First-principles data

hexagonal NaZn4Sb3 (#194) (r2SCAN-relaxed structure) was studied in DFT-PBEsol (remark: its Fermi surface is small, so slight doping could change this greatly; it has a gap, or nearly one, in some functional, so may be no metal), where its ρ₀λ product along a (constant mean free path approximation) equals 200 ×10⁻¹⁶ Ω m², its ρ₀λ product along c (constant mean free path approximation) equals 1130 ×10⁻¹⁶ Ω m² and its ratio λ/⟨σ⟩ of mean free path to direction-averaged conductivity (constant λ) equals 275 ×10⁻¹⁶ Ω m². Within LAK, orthorhombic Li2La2Ge3 (#63) (crystal structure from r2SCAN, cell edges a, c, b in order of increasing length) is found to have a ρ₀λ product along a (constant mean free path approximation) of 61.7 ×10⁻¹⁶ Ω m², a ρλ along the b axis at constant λ of 177 ×10⁻¹⁶ Ω m², a ρ₀λ product along c (constant mean free path approximation) of 60.7 ×10⁻¹⁶ Ω m² and a ratio λ/⟨σ⟩ of mean free path to direction-averaged conductivity (constant λ) of 78.2 ×10⁻¹⁶ Ω m². Within DFT-HSE06, orthorhombic ZrSb2 (zirconium diantimonide) (#58) (crystal structure from r2SCAN, cell edges c, a, b in order of increasing length) is found to have a ρ₀λ product along a (constant mean free path approximation) of 145 ×10⁻¹⁶ Ω m², a ρλ along the b axis at constant λ of 60.7 ×10⁻¹⁶ Ω m², a ρ₀λ product along c (constant mean free path approximation) of 91.3 ×10⁻¹⁶ Ω m² and a ratio λ/⟨σ⟩ of mean free path to direction-averaged conductivity (constant λ) of 87.4 ×10⁻¹⁶ Ω m². Within LAK, orthorhombic HfP2 (hafnium diphosphide) (#62) (DFT-r2SCAN optimised structure, b_0 < a_0 < c_0) is found to have a ρ₀λ product along a (constant mean free path approximation) of 44.4 ×10⁻¹⁶ Ω m², a ρλ along the b axis at constant λ of 60.3 ×10⁻¹⁶ Ω m², a ρ₀λ product along c (constant mean free path approximation) of 108 ×10⁻¹⁶ Ω m² and a ratio λ/⟨σ⟩ of mean free path to direction-averaged conductivity (constant λ) of 62.1 ×10⁻¹⁶ Ω m². orthorhombic Ca2Ag7 (#63) (DFT-r2SCAN optimised structure, b_0 < a_0 < c_0) was studied in DFT-HSE06, where its ρ₀λ product along a (constant mean free path approximation) equals 17.0 ×10⁻¹⁶ Ω m², its ρλ along the b axis at constant λ equals 17.5 ×10⁻¹⁶ Ω m², its ρ₀λ product along c (constant mean free path approximation) equals 14.3 ×10⁻¹⁶ Ω m² and its ratio λ/⟨σ⟩ of mean free path to direction-averaged conductivity (constant λ) equals 16.1 ×10⁻¹⁶ Ω m². Ti2AlC MAX phase (#194) (r2SCAN-relaxed structure) was studied in DFT-PBEsol, where its ρ₀λ product along a (constant mean free path approximation) equals 12.6 ×10⁻¹⁶ Ω m², its ρ₀λ product along c (constant mean free path approximation) equals 54.7 ×10⁻¹⁶ Ω m² and its ratio λ/⟨σ⟩ of mean free path to direction-averaged conductivity (constant λ) equals 16.9 ×10⁻¹⁶ Ω m². Within DFT-HSE06, tetragonal BaAg2As2 (#139) (r2SCAN-relaxed structure) is found to have a ρ₀λ product along a (constant mean free path approximation) of 73.1 ×10⁻¹⁶ Ω m², a ρ₀λ product along c (constant mean free path approximation) of 44.0 ×10⁻¹⁶ Ω m² and a ratio λ/⟨σ⟩ of mean free path to direction-averaged conductivity (constant λ) of 59.9 ×10⁻¹⁶ Ω m². rhombohedral ZrBr (zirconium monobromide) (#166) (r2SCAN-relaxed structure) was studied in DFT-r2SCAN (remark: without dispersion, so weakly bound layers or chains may lie too far apart; its Fermi surface is small, so slight doping could change this greatly; it has a gap, or nearly one, in some functional, so may be no metal), where its ρ₀λ product along a (constant mean free path approximation) equals 247 ×10⁻¹⁶ Ω m², its ρ₀λ product along c (constant mean free path approximation) equals 9070 ×10⁻¹⁶ Ω m² and its ratio λ/⟨σ⟩ of mean free path to direction-averaged conductivity (constant λ) equals 366 ×10⁻¹⁶ Ω m². L12 LaPb3 (Pm-3m) (r2SCAN structure) was studied in r2SCAN with spin–orbit coupling, where its ρ₀ × λ, isotropic constant electron mean free path equals 13.0 ×10⁻¹⁶ Ω m². Within DFT-HSE06, cubic CsHgBr3 (#221) (r2SCAN-relaxed structure) (remark: without dispersion, so weakly bound layers or chains may lie too far apart; its Fermi surface is small, so slight doping could change this greatly) is found to have a ρ₀ × λ, isotropic constant electron mean free path of 312 ×10⁻¹⁶ Ω m². C14 Laves phase CaCd2 (r2SCAN-relaxed structure) was studied in LAK, where its ρ₀λ product along a (constant mean free path approximation) equals 19.3 ×10⁻¹⁶ Ω m², its ρ₀λ product along c (constant mean free path approximation) equals 19.3 ×10⁻¹⁶ Ω m² and its ratio λ/⟨σ⟩ of mean free path to direction-averaged conductivity (constant λ) equals 19.3 ×10⁻¹⁶ Ω m². Within DFT-r2SCAN, Li2RhAl (F-43m) (remark: not checked against measurements) is found to have a ρ₀ × λ, isotropic constant electron mean free path of 9.61 ×10⁻¹⁶ Ω m². Within DFT-PBEsol, orthorhombic Ca2Pd2Ge (#43) (crystal structure from r2SCAN, cell edges c, a, b in order of increasing length) is found to have a ρ₀λ product along a (constant mean free path approximation) of 41.6 ×10⁻¹⁶ Ω m², a ρλ along the b axis at constant λ of 30.3 ×10⁻¹⁶ Ω m², a ρ₀λ product along c (constant mean free path approximation) of 96.7 ×10⁻¹⁶ Ω m² and a ratio λ/⟨σ⟩ of mean free path to direction-averaged conductivity (constant λ) of 44.5 ×10⁻¹⁶ Ω m². Within LAK, orthorhombic ZrPdGe (#62) (DFT-r2SCAN optimised structure, b_0 < a_0 < c_0) (remark: its Fermi surface is small, so slight doping could change this greatly) is found to have a ρ₀λ product along a (constant mean free path approximation) of 228 ×10⁻¹⁶ Ω m², a ρλ along the b axis at constant λ of 133 ×10⁻¹⁶ Ω m², a ρ₀λ product along c (constant mean free path approximation) of 238 ×10⁻¹⁶ Ω m² and a ratio λ/⟨σ⟩ of mean free path to direction-averaged conductivity (constant λ) of 186 ×10⁻¹⁶ Ω m². La3V2N6 (I4/mmm) (r2SCAN structure) was studied in DFT-r2SCAN, where its ρ₀λ product along a (constant mean free path approximation) equals 22.0 ×10⁻¹⁶ Ω m², its ρ₀λ product along c (constant mean free path approximation) equals 213 ×10⁻¹⁶ Ω m² and its ratio λ/⟨σ⟩ of mean free path to direction-averaged conductivity (constant λ) equals 31.4 ×10⁻¹⁶ Ω m². L21 LuAu2In (r2SCAN-relaxed structure) was studied in DFT-PBEsol, where its ρ₀ × λ, isotropic constant electron mean free path equals 10.8 ×10⁻¹⁶ Ω m². Within r2SCAN with spin–orbit coupling, cubic LuPb3 (#221) (r2SCAN-relaxed structure) is found to have a ρ₀ × λ, isotropic constant electron mean free path of 14.1 ×10⁻¹⁶ Ω m². monoclinic Pd7Se2 (#14) (DFT-r2SCAN optimised structure, b_0 < a_0 < c_0) was studied in LAK, where its ratio λ/⟨σ⟩ of mean free path to direction-averaged conductivity (constant λ) equals 24.2 ×10⁻¹⁶ Ω m². orthorhombic Pt2Al (#51) (r²SCAN geometry, b < c < a setting) was studied in DFT-PBEsol, where its ρ₀λ product along a (constant mean free path approximation) equals 52.8 ×10⁻¹⁶ Ω m², its ρλ along the b axis at constant λ equals 42.4 ×10⁻¹⁶ Ω m², its ρ₀λ product along c (constant mean free path approximation) equals 75.7 ×10⁻¹⁶ Ω m² and its ratio λ/⟨σ⟩ of mean free path to direction-averaged conductivity (constant λ) equals 53.8 ×10⁻¹⁶ Ω m². AlB2-type tantalum diboride was studied in LAK (remark: not checked against measurements), where its ρ₀λ product along a (constant mean free path approximation) equals 5.83 ×10⁻¹⁶ Ω m², its ρ₀λ product along c (constant mean free path approximation) equals 5.44 ×10⁻¹⁶ Ω m² and its directionally averaged resistivity–mean free path product, constant-λ approximation equals 5.69 ×10⁻¹⁶ Ω m². orthorhombic Nb3B3C (#63) (crystal structure from r2SCAN, cell edges c, a, b in order of increasing length) was studied in LAK, where its ρ₀λ product along a (constant mean free path approximation) equals 12.5 ×10⁻¹⁶ Ω m², its ρλ along the b axis at constant λ equals 39.5 ×10⁻¹⁶ Ω m², its ρ₀λ product along c (constant mean free path approximation) equals 13.6 ×10⁻¹⁶ Ω m² and its ratio λ/⟨σ⟩ of mean free path to direction-averaged conductivity (constant λ) equals 16.8 ×10⁻¹⁶ Ω m². Within DFT-HSE06, hexagonal TiRuP (#189) (r2SCAN-relaxed structure) is found to have a ρ₀λ product along a (constant mean free path approximation) of 27.2 ×10⁻¹⁶ Ω m², a ρ₀λ product along c (constant mean free path approximation) of 13.5 ×10⁻¹⁶ Ω m² and a ratio λ/⟨σ⟩ of mean free path to direction-averaged conductivity (constant λ) of 20.4 ×10⁻¹⁶ Ω m². tetragonal YRu4Sn6 (#121) (r2SCAN-relaxed structure) was studied in r2SCAN with spin–orbit coupling, where its ρ₀λ product along a (constant mean free path approximation) equals 44.0 ×10⁻¹⁶ Ω m², its ρ₀λ product along c (constant mean free path approximation) equals 33.9 ×10⁻¹⁶ Ω m² and its ratio λ/⟨σ⟩ of mean free path to direction-averaged conductivity (constant λ) equals 40.0 ×10⁻¹⁶ Ω m². tetragonal LuCu2Si2 (#139) (r2SCAN-relaxed structure) was studied in DFT-PBEsol, where its ρ₀λ product along a (constant mean free path approximation) equals 17.5 ×10⁻¹⁶ Ω m², its ρ₀λ product along c (constant mean free path approximation) equals 16.3 ×10⁻¹⁶ Ω m² and its ratio λ/⟨σ⟩ of mean free path to direction-averaged conductivity (constant λ) equals 17.1 ×10⁻¹⁶ Ω m².